First-principles data

Q: What does RPBE give for Rh3Ag/Ir/Ru(0001) at +2% strain?
A: The d-band centre is -1.62 eV, the lowest exchange energy with the second layer is 0.41 eV and the height of OH above the scaling line is 0.02 eV.

Task: estimate the RPBE result for Rh(111), 285 °C.
Answer: d-band centre -1.80 eV, lowest exchange energy with the second layer 0.00 eV and CO adsorption energy -1.60 eV

Q: What does our DFT code (PBE) give for Pt/Ru(0001) under −2% strain at 150 °C?
A: The d-band centre is -2.86 eV, the lowest exchange energy with the second layer is 0.44 eV, the M-CO stretch of atop CO is 502 cm⁻¹, the desorption temperature is 373 K and the CO coverage is 0.25 ML.

Task: estimate the VASP (RPBE) result for the Pd₃Au overlayer on Pd(111) (−2% strain, 20 °C).
Answer: d-band centre -1.61 eV, lowest exchange energy with the second layer 0.42 eV, CO adsorption energy -1.49 eV and CO coverage 0.50 ML

Q: What does RPBE give for Rh3Ag/Ir(111)?
A: The d-band centre is -1.69 eV, the lowest exchange energy with the second layer is 0.27 eV and the dissolution potential is 0.60 V.

Q: What does our DFT code (PBE) give for Rh₃Ru on Ru/Pt(111) with an applied strain of +0.5%?
A: The d-band centre is -1.97 eV, the lowest exchange energy with the second layer is 0.19 eV, the height of OH above the scaling line is -0.17 eV and the overpotential of oxygen reduction is 1.72 V.

Task: estimate the RPBE result for Pt3Au/Rh/Pd(111) at −2% strain.
Answer: d-band centre -2.45 eV, lowest exchange energy with the second layer 0.17 eV and height of OH above the scaling line 0.24 eV

Task: estimate the VASP (RPBE) result for the Pt₃Ge overlayer on Ir(111) (−2% strain, 285 °C).
Answer: d-band centre -2.52 eV, lowest exchange energy with the second layer 0.68 eV, CO adsorption energy -1.00 eV and M-CO stretch of atop CO 479 cm⁻¹

Q: What does our DFT code (PBE) give for −0.2% strained Pd/Co/Ru(0001) at 190 °C?
A: The d-band centre is -2.35 eV, the lowest exchange energy with the second layer is 0.57 eV, the M-CO stretch of atop CO is 403 cm⁻¹ and the CO coverage is 0.32 ML.

Q: What does VASP (RPBE) give for the Pd₃Ag/Ir(111) surface?
A: The d-band centre is -2.02 eV, the lowest exchange energy with the second layer is 1.10 eV, the height of OH above the scaling line is 0.03 eV, the overpotential of oxygen reduction is 0.758 V and the overpotential of hydrogen evolution is 0.06 V.

Task: estimate the VASP (RPBE) result for the Ir/Rh(111) surface.
Answer: d-band centre -2.04 eV, lowest exchange energy with the second layer -0.01 eV, height of OH above the scaling line 0.10 eV, overpotential of oxygen reduction 0.915 V and overpotential of hydrogen evolution 0.17 V

Task: estimate the DFT code (PBE) result for Au/Pd/Ir(111) (ε = +2%).
Answer: d-band centre -3.52 eV, lowest exchange energy with the second layer 0.49 eV, height of OH above the scaling line 0.13 eV and overpotential of oxygen reduction 0.800 V

Task: estimate the VASP (RPBE) result for the Pd(111) surface under +1.5% strain at 180 °C.
Answer: d-band centre -1.49 eV, lowest exchange energy with the second layer 0.00 eV, M-CO stretch of atop CO 445 cm⁻¹ and desorption temperature 512 K

Task: estimate the DFT code (PBE) result for the −1% strained Cu₃Pd/Pd/Pt(111) surface at 150 °C.
Answer: d-band centre -1.73 eV, lowest exchange energy with the second layer -0.41 eV, CO adsorption energy -1.57 eV and C-O stretch of atop CO 2054 cm⁻¹

Task: estimate the RPBE result for Au-covered Pt(111) at a strain of −1.5%.
Answer: d-band centre -3.45 eV, lowest exchange energy with the second layer 0.32 eV and dissolution potential 1.58 V

Task: estimate the VASP (RPBE) result for Pt/Os(0001) under −1% strain at 285 °C.
Answer: d-band centre -2.56 eV, lowest exchange energy with the second layer 0.79 eV, CO adsorption energy -1.14 eV and M-CO stretch of atop CO 480 cm⁻¹

Task: estimate the VASP (RPBE) result for the +2% strained Pt₃Ag/Rh/Ir(111) surface at 150 °C.
Answer: d-band centre -2.09 eV, lowest exchange energy with the second layer 0.52 eV, C-O stretch of atop CO 2058 cm⁻¹ and CO coverage 0.25 ML

Q: What does VASP (RPBE) give for Pt3Sn/Re/Pt(111) at +1.2% strain, 150 °C?
A: The d-band centre is -2.64 eV, the lowest exchange energy with the second layer is 0.46 eV, the CO adsorption energy is -0.877 eV, the C-O stretch of atop CO is 2055 cm⁻¹ and the CO coverage is 0.007 ML.

Q: What does VASP (RPBE) give for the Pd₃Cu overlayer on Ir(111) (−0.3% strain, 180 °C)?
A: The d-band centre is -1.98 eV, the lowest exchange energy with the second layer is 0.54 eV, the C-O stretch of atop CO is 2062 cm⁻¹ and the CO coverage is 0.41 ML.

Task: estimate the RPBE result for Os3Ge/Os(0001), 285 °C.
Answer: d-band centre -1.63 eV, lowest exchange energy with the second layer 1.94 eV and CO adsorption energy -1.67 eV

Task: estimate the DFT code (PBE) result for −2% strained Pt/Os/Ru(0001) at 220 °C.
Answer: d-band centre -2.94 eV, lowest exchange energy with the second layer 0.44 eV, CO adsorption energy -1.46 eV, M-CO stretch of atop CO 520 cm⁻¹ and C-O stretch of atop CO 2074 cm⁻¹

Task: estimate the VASP (RPBE) result for −2% strained Pt/Co/Ir(111) at 200 °C.
Answer: d-band centre -2.52 eV, lowest exchange energy with the second layer 0.79 eV, C-O stretch of atop CO 2062 cm⁻¹ and desorption temperature 161 K

Q: What does RPBE give for Pd₃Cu on Rh/Pt(111) with an applied strain of +2%?
A: The d-band centre is -1.89 eV.

Task: estimate the DFT code (PBE) result for the −1% strained Rh₃Pd/Ir/Pt(111) surface at 150 °C.
Answer: d-band centre -1.91 eV, lowest exchange energy with the second layer 0.05 eV, CO adsorption energy -1.99 eV and C-O stretch of atop CO 2024 cm⁻¹